First-principles data

With GFN1-xTB (tight binding), we obtain for TaSi4C5 (P3m1) a density of states within about 0.4 eV of the Fermi level of 0.269 states/eV per atom.